DFT results

DFT-r2SCAN run on S substituting for Ni at the coincidence interface of Si-terminated NiSi₂(111) with Ta-terminated WC-type TaN(0001), most favorable segregation site, 1 solute per 0.88 nm², supercell with 7:12 surface cells, rotation angle 10.9°, in-plane strains in TaN of -1% and -1% (remark: an idealized interface, with no sites tried inside the TaN) finished: closest S-Ta separation at the solute atom = 2.38 Å, closest S-Si separation at the solute atom = 2.40 Å, closest S-N separation at the solute atom = 3.13 Å, closest S-Ni separation at the solute atom = 3.13 Å, S solute charge from Bader analysis = -1.20 e, atomic volume of the S solute (Voronoi) = 15.1 Å3